polar orthorhombic (Pca2_1) ZrO2, Y on 3.12% of cation sites, Gd on 3.12% of cation sites, compensating O vacancies on 1.56% of O sites (fully relaxed Zr30YGdO63 supercell, one special quasi-random structure) was studied in HSE06 (remark: not checked against measurements), where its tr(ε_∞)/3 equals 4.61.

Within HSE06 on r²SCAN geometries, a Zn atom (bonded to 4 O and 1 H; to 4 O without the defect; 1.79 Å from the defect) at interstitial H (charge -1; as H on metal; nearest metals Zn at 1.6 Å, Zn at 1.8 Å, Ga at 3.1 Å, Ga at 3.1 Å and Zn at 3.3 Å) in non-crystalline Ga-Zn oxide of metal composition Ga:Zn = 1:1 (remark: such values missed their lab check; a learned potential made the glass; usually not the lowest form at this charge) is found to have a nuclear quadrupole coupling constant C_Q of ⁶⁷Zn of 5.1 MHz.

Within r²SCAN with semicore states, an O atom (bonded to 2 Ga and 1 Zn at 1.83 to 1.93 Å) in amorphous In-Ga-Zn oxide (In:Ga:Zn = 1:3:2) (defect-free, quenched sample 6) (remark: such values missed their lab check; a learned potential made the glass) is found to have a NQCC C_Q for ¹⁷O of 5.37 MHz.

A substitutional Cd impurity at the Ta site in tantalum nitride (space group P-62m) (lowest of the nonequivalent sites, elemental-reference or zero-vacancy-energy bounds for the rich limits, equilibrium with other compounds disregarded) was studied in optB86b-vdW on r²SCAN geometries (remark: not checked against measurements; may not be converged with the cell's size), where its solution energy of Cd under Ta-rich conditions, relative to bulk Cd equals 4.17 eV and its solution energy of Cd under N-rich conditions, relative to bulk Cd equals 1.49 eV.

A Ga atom (bonded to 5 O; 3.80 Å from the defect) at interstitial H (charge -1; as a hydroxyl; nearest metals Ga at 2.6 Å, In at 2.7 Å, Ga at 2.8 Å, Ga at 2.9 Å and Ga at 3.2 Å) in amorphous In-Ga oxide (In:Ga = 1:5) was studied in r2SCAN (remark: not checked against measurements; a learned potential made the glass; metals trap two of the electrons, and in HSE06 such forms are almost never as stable as charge +1; includes a lasting rearrangement of the glass; without the cell's charged background, about 0.2 eV higher per unit of positive charge; with the core hole its sign may differ), where its initial-state ΔBE(Ga 1s) vs. the Ga mean in the defect-free film equals -0.28 eV and its initial-state gallium 1s core-electron binding energy minus that of the same atom without the defect equals 0.21 eV.

Within r²SCAN+rVV10, the etch step (*O)2Si(OH)2 + H2O(g) + H2O(g) → (*O)Si(OH)3 + *OH + H2O(g) (H2O breaking the Si-O back bond, with a second H2O as the proton's relay; once the site has reacted with 1 H2O) on non-crystalline SiO2 with free OH at an areal density of 1.4 nm⁻² (Si site with initial Si-O bond lengths of 1.61, 1.63, 1.63 and 1.64 Å, cleavage of the 1.61 Å bond, 1.45 nm² surface cell) (remark: one patch of a glass that a learned potential made; one site of one small amorphous model; the surface is metastable, as it has a lower form) is found to have a zero-point energy correction to the co-adsorption energy of the two reactant molecules of 0.22 eV and a zero-point vibrational energy (ZPVE) correction to the reaction energy, with reactants and products at infinite separation of 0.09 eV.

A C atom (bonded to 3 H and C; C-C 1.50 Å) of intact adsorbed Si(OEt)4 on fluorinated monoclinic HfO2(-111) surface (18.3 F/nm²) (at a coverage of 0.76/nm²) was studied in r²SCAN+rVV10 (remark: the surface is metastable, as it has a lower form; a bond of the surface opens), where its r(C-H) equals 1.09 Å and its perpendicular height above the outermost heavy atom of the adsorbate-free substrate equals 2.6 Å.

Within r²SCAN-D4//ωB97X-D3(BJ), the entrance-channel complex of the gas-phase IrH(PF3)3 + HI → IrH2I(PF3)3 oxidative addition (singlet state) (remark: not checked against measurements) is found to have a ΔH(298 K) relative to separated reactants of -47.9 kJ mol⁻¹.

One Ar atom in non-crystalline ZrSiO4 (at rest in the lowest-energy site of one cell, centered 2.78 Å from the nearest atom of the pristine glass, shortest contact Ar–O 2.94 Å) was studied in r²SCAN+rVV10 (remark: a learned potential made the glass), where its harmonic wavenumber ν̃ of the highest-frequency guest mode in a rigid glass matrix equals 130 cm⁻¹, its 2nd highest harmonic normal-mode frequency of the gas species with the glass network fixed equals 100 cm⁻¹ and its 3rd highest harmonic eigenfrequency of the guest with the glass immobilised equals 70 cm⁻¹.

The H interstitial neighboring the H interstitial in beta-silicon nitride (space group P63/m) (total magnetic moment 1 μB for q = -1 and 0 μB for q = -2, metastable configuration at q = -1) was studied in DD-r²SCAN (remark: one charge is never the lowest (negative U); the pair isn't bound at some charges), where its mass-weighted structural difference ΔQ = (Σ m_i ΔR_i²)^½ between charge states -1 and -2 equals 1.42 amu^½ Å and its largest single-atom relaxation between charge states -1 and -2 equals 0.31 Å.

An O atom (bonded to 3 Ga; to 1 In and 2 Ga without the defect; 2.32 Å from the defect) at an O vacancy holding two H (charge 0; as two H on metals; the missing O was bonded to 1 In, 1 Ga and 2 Zn; nearest metals Zn at 1.9 Å, Zn at 2.0 Å, In at 2.2 Å, Ga at 2.3 Å and Ga at 3.6 Å) in amorphous oxide with a metal composition of In:Ga:Zn = 1:4:1 was studied in r2SCAN (remark: not checked against measurements; a learned potential made the glass; includes a lasting rearrangement of the glass; with the core hole its sign may differ), where its initial-state ΔBE(O 1s) vs. the O mean in the defect-free film equals 0.47 eV and its initial-state oxygen 1s core-electron binding energy minus that of the same atom without the defect equals -0.11 eV.

Within HSE06 on r²SCAN+rVV10 geometries, 2H-WSe2 (P63/mmc) with Br on 6.25% of the Se sites (2.0×10²¹ cm⁻³) (bulk layered crystal, periodic array of neutral dopants, at the undoped r2SCAN+rVV10 lattice, no spin-orbit coupling) (remark: this method missed its lab check; the sampled k-points may miss some valleys) is found to have an optical effective mass for the same electron doping modelled by a uniform neutralising background instead of dopants of 0.568 mₑ and an unscreened plasma energy ħω_p of the undoped host at the same electron density in jellium of 2.21 eV.

Within PBEsol on HSE06 geometries, C on O's site next to La on Al's site in α-Al2O3 (space group R-3c) (charge +1, spin 1/2, about C1 symmetry, nucleus: Al with 5 O at 1.83 to 1.98 Å and 1 C at 2.26 Å, 2.26 Å from the atom with the most spin) (remark: this charge is never the stable one) is found to have an e²qQ/h of ²⁷Al of -2.72 MHz and a net spin within the atom's Voronoi cell of 0.059 electrons.

Within rev-vdW-DF2, the reaction CH3CH2OH* → CH3CH2O* + H* on Rh(111) precovered with 1.9 (MeCp) per nm² (1.57 nm² cell) (remark: this method missed its lab check on clean surfaces' barriers; any barrier to entering the layer is left out) is found to have a transition-state energy referenced to the vapour-phase reactant of -0.02 eV.

Within LAK on r²SCAN geometries, the O atom (of those within 4 Å) whose 1s level changes most at interstitial H (charge -1) in non-crystalline In-Zn oxide of metal composition In:Zn = 1:1 (remark: such values missed their lab check; a learned potential made the glass; some sites may ionize in a larger cell; some sites aren't minima in HSE06; some sites include a lasting rearrangement of the glass; most sites probably have a lower form) is found to have a mean abs(C_Q) of ¹⁷O over 6 sites coordinated by 3 In of 4.22 MHz and a mean abs(C_Q) of ¹⁷O bonded to 1 In and 3 Zn (7 sites) of 2.65 MHz.

a V_O carrying 2 extra F atoms near the SiO2/GaN(1-100) heterointerface (0.7 angstroms inside the SiO2 (amorphous) from interface 1) was studied in HISS (remark: one site in one model; not checked against measurements), where its energy required to remove 2 F as free atoms, with the charge staying at +1 equals 9.71 eV, its energy required to remove 2 F as free atoms, with the charge staying at 0 equals 9.86 eV, its binding energy relative to 2 free F atoms (positive if bound), Fermi level at the VBM of GaN equals 9.20 eV, its dissociation energy into 2 free F atoms, Fermi level at midgap of GaN equals 9.86 eV and its E_b relative to 2 isolated F atoms (E_b > 0 if bound), E_F at the conduction band minimum of GaN equals 9.86 eV.

Within LAK on r²SCAN geometries, an In atom (bonded to 6 O at 2.08 to 2.47 Å) in non-crystalline In-Zn oxide of metal composition In:Zn = 5:1 (quenched, defect-free, sample ID 3) (remark: such values missed their lab check, which had only other elements; a learned potential made the glass) is found to have a ¹¹⁵In NMR quadrupolar coupling parameter C_Q of -186 MHz.

Si2Cl6 on the Si-terminated (10-12) surface of TaSi2 precovered with 5.2 I/nm² (periodic surface cell of 1.53 square nanometres) was studied in r²SCAN+rVV10//rev-vdW-DF2 (remark: the same calculation in rev-vdW-DF2 missed its lab check on clean surfaces), where its energy of adsorption (negative = exothermic) equals -0.60 eV and its change in E_ads with respect to the pristine surface (positive = less strongly bound) equals -0.06 eV.

Within r²SCAN on HSE06 geometries, a substitutional F impurity at the O site neighboring a substitutional Ga impurity at the Zr site in monoclinic zirconia (space group P21/c) (charge -1, spin 1/2, on the O site with 3 Zr at a mean 2.09 Å, about C1 symmetry, nucleus: O with 3 Zr at 2.08 to 2.18 Å, 2.48 Å from the atom with the most spin) (remark: this charge is never the stable one) is found to have a ¹⁷O C_Q of 0.28 MHz and a net spin within the atom's Voronoi cell of 0.037 electrons.

Within r²SCAN + one-dimensional multiphonon theory with HSE06 coupling, a substitutional N impurity at the O site in ordered Hf0.5Zr0.5O2 (space group Pc) (on the O sublattice with 2 Hf and 1 Zr neighbours, average bond length 2.11 Å, total magnetization 1 μB for q = 0 and 0 μB for q = -1, in a metastable structure at q = -1) (remark: one charge is never the lowest (negative U); the host also self-traps holes; from an extrapolated curve; other routes probably dominate; near or past the s-wave limit, so it only shows fast capture; such values missed their lab check badly, and real capture can be far faster) is found to have a hole-capture cross section of the -1 charge state at room temperature, direct multiphonon process of 5.6e-14 cm².

A Ga atom (with a share of the trapped electrons; neighbours O at 1.87, 1.91 and 1.91 Å; nearest metal Ga at 2.52 Å; 2.47 Å from the defect) at interstitial H (charge -1; as a hydroxyl; nearest metals Zn at 2.3 Å, Ga at 2.5 Å, Ga at 3.1 Å, Zn at 3.4 Å and Ga at 3.4 Å) in non-crystalline Ga-Zn oxide of metal composition Ga:Zn = 2:1 was studied in r2SCAN (remark: such values missed their lab check; a learned potential made the glass; metals trap two of the electrons), where its ⁷¹Ga C_Q equals -16.7 MHz and its EFG tensor asymmetry equals 0.57.

The reaction W-O + NH3 → W-NH2 + H-O of one molecule with one W-O bond in non-crystalline WO3 (lowest located in a site search for this bond type) was studied in r²SCAN on r²SCAN+rVV10 geometries (remark: barely checked against measurements; a learned potential made the glass; its cells are open ones, with large voids; probably about 0.2 eV too low, to judge by coupled cluster on molecules; the search is unsure in glasses with a metal), where its barrier height ΔE‡ relative to the infinitely separated molecule and glass equals -0.48 eV.

Within r2SCAN, a substitutional B impurity at the Si site neighboring the O interstitial in zinc-blende Si0.5Ge0.5 (an ordered alloy, charge -1, C1 but nearly Cs symmetry, atom: the defect's O, with 1 Si and 1 Ge as neighbours) (remark: the structure may be metastable in r2SCAN) is found to have a maximum eigenvalue of the atom's 3×3 on-site Hessian block (all other atoms frozen) of 49.8 eV/Å², an on-site force constant along the intermediate principal axis (all other atoms fixed) of 4.13 eV/Å² and a smallest eigenvalue of the on-site force-constant matrix with all other atoms held fixed of 0.94 eV/Å².

an m-ZrO2 (-111) slab in vacuum (P21/c, 6 cation layers) (1 Zr of the second cation layer replaced by Zn, with 1 O vacancy, per 44 Å² cell, no adsorbates) was studied in r²SCAN on r²SCAN+rVV10 geometries (remark: not checked against measurements), where its E_sol relative to wurtzite ZnO (taken up) and monoclinic ZrO2 (given off) equals 1.617 eV per Zn and its Δ(E_vac,near − E_vac,far) on doping (faces near to and far from the dopants) equals -0.02 eV.

An O atom (bonded to 3 In and 1 Ga; 3.44 Å from the defect) at an O vacancy with one H 2.6 Å away (charge -1; as H on metal; the missing O was bonded to 1 In, 1 Ga and 2 Zn; the metals nearest to the vacant site are Ga at 1.6 Å, In at 1.7 Å, Zn at 2.2 Å, Zn at 2.3 Å and Zn at 3.6 Å) in amorphous oxide with a metal composition of In:Ga:Zn = 2:1:1 was studied in r2SCAN (remark: not checked against measurements; a learned potential made the glass; metals trap two of the electrons, and in HSE06 such forms are almost never as stable as charge +1; without the cell's charged background, about 0.2 eV higher per unit of positive charge; with the core hole its sign may differ), where its initial-state ΔBE(O 1s) vs. the O mean in the defect-free film equals 0.05 eV and its initial-state oxygen 1s core-electron binding energy minus that of the same atom without the defect equals -0.18 eV.

A substitutional Re impurity at the Mo site neighboring a missing S atom in 2H-molybdenum disulfide (space group P63/mmc) (2H polytype, at the measured lattice, charge +1, atom: S with 1 Re at 2.37 Å and 2 Mo at 2.40 to 2.41 Å, 2.4 Å from the defect) was studied in r²SCAN ΔSCF (remark: such values missed their lab check, which had only other elements), where its initial-state term of ΔE_B(S 2p) (defective minus perfect crystal) equals 0.71 eV.

Within optB88-vdW//rev-vdW-DF2, the reaction Ni(CH2CHCH2)(Cp)* → Ni(cyclo[CCHCHCHCH])(CH2CHCH2)* + H* on Ni/Si-terminated NiSi(111) precovered with 2.6 N(CH3)2 per nm² (periodic surface cell of 1.16 square nanometres) (remark: the same calculation in rev-vdW-DF2 missed its lab check on clean surfaces' barriers; the layer rearranges into a higher form than its reference, and a lower one may exist; the barrier may be too high, as the path starts above the reactants' lowest state) is found to have an intrinsic activation energy of the surface step, from the adsorbed reactant of 1.24 eV.

Within HSE06, interstitial Ru in 4H-SiC (space group P63mc) (net spin 1 μB at charge -1 and 0 μB at charge -2) (remark: such energies were too low in their lab check) is found to have a vertical transition energy for radiative electron capture, initial charge state -1 of 0.11 eV, a vertical photoionization energy for electron emission from charge state -2 of 1.20 eV, a vertical emission energy for radiative capture of a hole by the defect in charge state -2 of 1.94 eV and an E_abs for hole photoemission to the valence band from q = -1 (vertical) of 3.03 eV.

the reaction Si(OH)3(OC(O)(CH3)) + H2O → CH3COOH + Si(OH)4 in aqueous solution (1 mol dm⁻³ in pure water, undissociated forms, no explicit solvent) was studied in r²SCAN-D4/SMD//B3LYP-D4 (remark: checked against only a few measurements), where its ΔG_rxn at 25 °C equals -24.7 kJ mol⁻¹.

polar orthorhombic (Pca21) Hf0.5Zr0.5O2 with La on 6.25% of the cation sites, compensating vacancies on 1.56% of the O sites and uncompensated vacancies on 3.12% of the O sites (stress-free, one quasi-random Hf15Zr15La2O61 cell, uniform polarization reversal through the tetragonal structure) was studied in r²SCAN+rVV10 (remark: the tetragonal structure is distorted), where its mean anion displacement relative to the cations equals 0.516 Å and its effective charge of an anion over its travel equals -1.90 e.

Within ωB97M-V/SMD//B3LYP-D4, the first intermediate in the aqueous cleavage of the Si-H bond of Si(SiH3)2F-H (a cluster model of silicon) by water (helped by H3PO4) (3 further explicit waters, etchant at 1 mol/L, associative path; at this point: adduct) is found to have a Wiberg bond index (WBI) for the Si-H bond to the departing group of 0.81, an IAO-derived charge of the silicon center of 0.75 e, an IAO-derived partial atomic charge on the H being displaced of -0.25 e and a Wiberg bond order of the new Si–O bond of 0.52.

Sn on Ga's site next to a vacancy of Ga in wurtzite GaN (space group P63mc) (charge +1, spin 3/2, about Cs symmetry, nucleus: Sn with 4 N at 1.99 to 2.08 Å, part of the defect, 4.67 Å from the atom with the most spin) was studied in DD-PBE0 on HSE06 geometries (remark: the ground state is unsure; the isotropic part lacks core polarization), where its Fermi contact term of the ¹¹⁹Sn hyperfine interaction equals 17.9 MHz and its anisotropic part (A∥ − a)/2 of the ¹¹⁹Sn hyperfine interaction equals 0.72 MHz.